MACE-MPA-0 (machine-learned potential) predicts that Co₄Pt₃Pd (#123) has a bulk modulus of 219 GPa.
HSE12 predicts that La substituting for Sc (La_Sc) in Sc₃RhGa₃Si₂ (#157) (substituted fraction x = 1/9) has a near-Fermi-level density of states (DOS, window half-width ≈ 0.4 eV) of 0.214 states/eV per atom.
r2SCAN+rVV10 predicts that the (110) surface of ZrWO4 (I41/amd) (7.0 Å film) has a near-Fermi-level density of states (DOS, window half-width ≈ 0.2 eV) of 0.418 states/eV per atom.
r2SCAN+rVV10 predicts that Ta₃MnSe₈ (#44) (remark: not the ground state) has a lattice parameter along the a axis of 3.464 Å, a lattice constant b of 25.38 Å and a length of lattice vector c of 5.949 Å.
GGA-PBEsol predicts that HfCrP (P-62m) has an elastic constant C33 of 349.0 GPa, an elastic constant C44 of 167.5 GPa, a Voigt-Reuss-Hill Poisson ratio ν_VRH of 0.247, an aggregate compressional wave velocity VP of 6.115 km/s, a polycrystalline transverse sound velocity of 3.544 km/s and an elastic Debye temperature θD of 487.6 K.
r²SCAN predicts that YPd₄Ga₈ (#12) has a near-Fermi-level density of states (DOS, window half-width ≈ 0.4 eV) of 0.299 states/eV per atom.
TM gives a neutral vacancy on the W sublattice (V_W) in WMnFe₄ (#216) (supercell of 24 atoms) a near-Fermi-level density of states (DOS, window half-width ≈ 0.4 eV) of 0.892 states/eV per atom, a spin polarization P close to the Fermi level of -13.29 % and a maximum atom-resolved spin moment of 3.416 Bohr magnetons.
r²SCAN gives a neutral As vacancy in SrAg6As2 (P4/mmm) (36-atom cell) an average outward movement of the atoms coordinating the defect site of -0.075 Å and a maximum atomic displacement in the host lattice of 0.120 Å.
HSE gives NaLiTe (#62) a calculated band gap Eg of 3.18 eV.
r²SCAN gives a (112̄0) slab of GaAl₃P₃As (~10 Å thick, indexed on the ordered crystal's axes, outermost As replaced by N) a calculated band gap Eg of 2.16 eV.
r²SCAN predicts that TaW (#2) has a lattice parameter along the a axis of 5.352 Å, a lattice constant b of 5.598 Å, a length of lattice vector c of 9.534 Å, a calculated density of 18.01 g/cc, an average nearest-neighbor distance ⟨dNN⟩ of 2.746 Å and a smallest interatomic separation of 2.716 Å.
HSE predicts that a (112̄0)-oriented surface of BaZn₂Al (#166) (slab thickness = 6.6 Å) has a calculated band gap Eg of 0.00 eV.